Calculated properties

tetragonal YNbO4 (space group I41/a); r2SCAN meta-GGA; ΔE_f: -3.52 eV atom⁻¹